ωB97M-V//ωB97X-D3(BJ) predicts that the gas-phase dissociation MgCpPh⁻ → MgPh⁻ + Cp (remark: not checked against measurements) has a D(0 K) of 2.48 eV.
ωB97M-V//ωB97X-D3(BJ) gives the gas-phase dissociation LaH(OEt)2⁻ → LaH(OEt)⁻ + OEt (remark: not checked against measurements; a structure keeps a stray imaginary mode) a D(0 K) of 4.57 eV.
ωB97M-V//ωB97X-D3(BJ) gives the gas-phase dissociation Co(CO)2(NO)(SMe2)⁺ → Co(CO)2(SMe2) + NO⁺ (remark: not checked against measurements; spin-contaminated) a D(0 K) of 4.32 eV.
ωB97M-V//ωB97X-D3(BJ) gives the gas-phase dissociation MnCp(CO)2(N2)⁻ (in loosely held pieces) → Mn(CO)2(N2) + Cp⁻ (remark: not checked against measurements; the double hybrid and the other functionals disagree) a D(0 K) of 2.96 eV.